Calculated properties

- L10 NiCu, -2.4% biaxial strain in the (001) plane: DFT (PBEsol) (remark: doubtful) density of electronic states g(E) within roughly 0.2 eV on either side of the Fermi level 1.058 states/eV per atom